Simulation summary

With r2SCAN+rVV10, we obtain for the band of the Si-C stretch of CH3 bonded to Si (mixed with the wag of SiH2 bonded to C and Ge; one mode per cell) at the reacting site after the step SiH3CH3(g) → SiH2CH3* + H* (at neighbouring atoms of two dimers in one row (bare Si and bare Ge)) on clean Si(001)-2×1 (2.4 nm² cell) (remark: not checked against measurements; this method's intensities are noisy on Si and Ge, and weak ones by twofold or more; the product may have lower forms) an IR intensity per cell from the dynamic dipole normal to the surface of 6.1 km/mol. Calculations on the Σ25 (430)[001] symmetric tilt grain boundary in fcc Au with r²SCAN (remark: this method missed its lab check; may depend on the cell's size) yield a grain boundary formation energy of 0.291 J/m^2 and an excess volume per area, ΔV/A of 0.26 angstrom. Calculations on the gas-phase dissociation SiH3CH2SiH2Me⁺ → CH3SiH2CH2SiH2 + H⁺ (parent molecule: 1,3-disilabutane) with ωB97M-V//ωB97X-D3(BJ) (remark: not checked against measurements) yield a dissociation energy at 0 K of 7.75 eV. Calculations on an In atom (neighbours O at 2.11, 2.13, 2.17, 2.18, 2.20 and 2.61 Å; nearest metal Zn at 3.14 Å; 3.73 Å from the defect) at an O vacancy (charge +1; the missing O was bonded to 2 In and 2 Ga; nearest metals In at 2.1 Å, Ga at 2.3 Å, In at 2.3 Å, Ga at 2.4 Å and In at 3.0 Å) in amorphous In-Ga-Zn oxide (In:Ga:Zn = 3:2:1) with LAK on r2SCAN geometries (remark: a learned potential made the glass; it may ionize in a larger cell; this form is never the stable one in HSE06) yield an integrated s spin density within the atom's PAW sphere of 0.006 electrons, a p-orbital spin population in the atom's PAW sphere of 0.000 electrons and an atomic d spin population ρd within the PAW radius of 0.000 electrons. With HSE06-D3(BJ)//r2SCAN+rVV10, we obtain for the etch step (*O)2SiF2 + CH3F(g) → (*O)SiF3 + *OCH3 (CH3F breaking the Si-O back bond; once the site has reacted with 1 HF) on α-cristobalite SiO2(101) with 4.9 F per nm² (1.63 nm² cell) (remark: r2SCAN+rVV10 missed its lab check on barriers) an Ea (from the adsorbed state) of 2.84 eV, an E(TS) − E(separated reactants) of 2.60 eV, a reverse barrier of 2.83 eV and a largest energy rise from any state to a later one on the reaction profile (overall barrier) of 2.84 eV. With B3LYP-D4/C-PCM with no outer waters, we obtain for VO₂(C₃H₄O₄)(H₂O)₃⁺ (aq) (distorted octahedral, singlet, ligand bound by 1 carboxyl O, protonated at carboxyl O ×2; ligand, in any protonation state: malonate) an oxygen–hydrogen bond length for the most positive hydrogen of 0.973 angstrom, a ZPE of 419.7 kJ mol⁻¹ and a vanadium coordination number (CN) of 6. Calculations on an Al atom (bonded to 5 O at 1.81 to 1.91 Å; 2.1 Å from the defect's centre; 1.8 Å into the amorphous Al2O3 from the interface at the Ga face (0001) of GaN) at an O vacancy (charge 0; 0.8 Å into the amorphous Al2O3 from the interface at the Ga face (0001) of GaN) in a stack of Al₂O₃/GaN(0001) with PBEsol ΔSCF on HSE06 geometries (remark: atoms' shifts narrowly missed their lab check; one small model of the interface; the glass has partly ordered; the frozen core made Al's shifts 12% off in test molecules) yield a ΔBE(Al 2p) vs. the interior mean of defect-free amorphous Al₂O₃ of -0.47 eV, a ΔE_init(Al 2p) relative to the mean binding energy inside defect-free a-Al₂O₃ of -0.14 eV and a core-hole relaxation contribution to the Al 2p chemical shift vs. the defect-free a-Al₂O₃ interior average of -0.33 eV. With DD-PBE0, we obtain for one N atom replacing one O atom in amorphous In-Ga-Zn oxide (In:Ga:Zn atomic ratio 1:2:1) (on the site of the oxygen atom that had bonds of 1.84, 1.92 and 2.10 Å to Ga, Zn and In, EF at the bottom of the conduction band, with respect to ½N₂ and ½O₂) (remark: a learned potential made the glass; not checked against measurements, and a related check on crystals missed; one site in one model; includes a lasting rearrangement of the glass) a defect formation energy E^f[X^q] for q = -1 of 3.48 eV. With RPBE ΔSCF on r2SCAN+rVV10 geometries, we obtain for a Br atom (bonded to Hf, and to Cu of the surface; one of 2 alike) of intact adsorbed HfBr4 on bare Cu(111) (coverage 1.14 per nm²) (remark: not checked against measurements) a Br 3d5/2 binding energy shift relative to Br bonded to Hf in gas-phase HfBr₄ (work function of the adsorbate-free surface added) of -2.43 eV. With HSE06 on r2SCAN geometries, we obtain for heavily boron-doped 3C-SiC (F-43m, doping concentration 3.0×10²¹ cm⁻³, 6.25% C-site substitution) (without spin-orbit coupling, periodic arrangement of neutral dopant atoms, undoped bulk r2SCAN cell dimensions) (remark: this method missed its lab check; the mass is rough, as the band is strongly mixed) a hole conductivity effective mass of 0.682 m₀ and a bare plasma frequency ωp of 2.47 eV. Calculations on tetragonal BaMg₂Pb₂ intermetallic (P4/nmm) (r2SCAN-relaxed structure) with r²SCAN yield an average carrier speed at the Fermi level of 11.4 ×10⁵ m/s. With r²SCAN, we obtain for an O atom (bonded to 1 Ga and 2 Zn; 3.39 Å from the defect) at interstitial H (charge -1; as a hydroxyl; nearest metals In at 2.5 Å, Ga at 2.5 Å, Ga at 2.6 Å, Zn at 2.6 Å and In at 3.1 Å) in a-InGaZnO₄ at a low density of 5.53 g/cm³ (remark: not checked against measurements; a learned potential made the glass; metals trap two of the electrons, and in HSE06 such forms are almost never as stable as charge +1; includes a lasting rearrangement of the glass; without the cell's charged background, about 0.2 eV higher per unit of positive charge; with the core hole its sign may differ) an O 1s XPS binding energy shift (initial-state approximation) referenced to the mean of all O sites in the defect-free film of -0.20 eV and an O 1s BE shift (initial state only, same atom, defective minus pristine) of -0.08 eV.